Simulation summary

r2SCAN+rVV10 predicts that La/Si co-doped Hf0.5Zr0.5O2 (6.25/3.12 cat.%, antipolar o-phase, Pbca) with 1.56% of its O sites vacant for charge balance (relaxed lattice parameters and positions (zero stress), one Zr15Hf14La2SiO63 SQS, no configurational averaging) has an average effective coordination number of Si of 4.0, an average bond length of Si of 1.682 Å, an average effective coordination number of O of 3.2 and an average bond length of O of 2.111 Å. transition-state theory on r2SCAN+rVV10 gives the reaction [C5H7O2]* + MoF6 → F* + [C5H7O2]MoF5* at a full inhibitor layer of acetylacetone (enol) (bound by Hacac → C5H7O2* + H*; 0.7 per nm²) on amorphous SiO2 with 4.1 OH per nm² (1.45 nm² cell, gas at 10 Pa) (remark: not checked against measurements; an unconfirmed saddle; one patch of a glass that a learned potential made; the slab has a lower form; with estimated vibrations) a log10 A (s⁻¹), reaction from the adsorbed state, 400 °C of 12.4 and a log10 k_fwd (k_fwd in s⁻¹, adsorbed reactant) at 400 °C of 5.6. PBEsol ΔSCF on r2SCAN+rVV10 geometries predicts that a surface Mo atom (bonded to H and 10 Mo; level with the adsorbate-free surface's top heavy atom; one of 2 alike) beside reacted SiH3(NiPr2) (split into C6H16NSi (on Mo) and H (on Mo)) on bare Mo(110) surface (coverage 0.89 × 10¹⁴ cm⁻²) (remark: its lab check passed, but had no case like this; other products may be lower) has a Mo 3d5/2 BE (vs. E_F, one-point calibration to experiment) of 227.70 eV and a Mo 3d5/2 CLS relative to the substrate component of -0.20 eV. rev-vdW-DF2 predicts that the reaction Al(acac)(CH3)* → Al(acac)* + CH3* on Al-terminated RuAl(100) (acac: acetylacetonate) (remark: this method puts whole depositions too far uphill) has a ΔE of reaction with adsorbates at infinite separation of 0.77 eV.